Formula, Space group, Method, Formation energy [eV/atom]
Mg2PdO4, "Cmmm, no. 65", DFT-HSE06, -1.8